the reaction H2* → 2 H* on Rh(111) precovered with 4.0 CHC per nm², 1.01 nm² cell; harmonic transition-state theory on rev-vdW-DF2 (remark: this method missed its lab check on clean surfaces' barriers; the surface itself rearranges); log10 kb (s⁻¹ per site, unit coverages) at 300 °C 6.1; log10 of the probability of reaction per impinging gas molecule at 300 °C, provided the layer does not block it -0.1
GaP, vacancy–Cd complex (VP–CdGa), charge state 0; r2SCAN; mean Bader charge per atom for 2 Ga atoms lying 2.6 Å from the defect center 0.61 e; QTAIM charge of a single Ga atom 2.8 Å away from the defect centre 0.66 e; mean Bader charge per atom for 3 P atoms lying 3.2 Å from the defect center -0.78 e; mean Bader charge per atom for 6 P atoms lying 3.9 Å from the defect center -0.78 e; mean Bader charge per atom for 2 Ga atoms lying 4.2 Å from the defect center 0.79 e; mean Bader charge per atom for 2 P atoms lying 4.4 Å from the defect center -0.79 e